{"formula": "hydroxylated w-ZnO(0001) with a bridging OH coverage of 5.6 nm⁻²", "case": "Sn atom (in Br3Sn; bonded to 3 Br, and to 2 O of the surface) of the adsorbed product of the step O-H* + SnBr4 → O-SnBr3* + HBr, θ = 0.92 nm⁻²", "xc": "PBEsol ΔSCF on r2SCAN+rVV10 geometries", "remark": "its lab check passed, but had no case like this; the slab has an unscreened polarization field; the slab's own field lowers the top's lines by roughly 0.2 eV against the substrate's; its calibration, in a metal, may not carry over; the product may have lower forms; less sure, as electrons probably drifted into a level that the hole pulls down", "binding energy Eb of the tin 3d5/2 level with respect to the vacuum level of the surface without adsorbates (calibrated to one measured line) [eV]": 489.98}